First-principles data

RPBE run on NbAl₃ (I4/mmm), D0₂₂ lattice under isotropic (hydrostatic) tension (remark: not checked against measurements) finished: ideal hydrostatic tensile strength (first maximum of the true stress) = 20.5 GPa, nominal mean linear strain at the stress peak = 16 %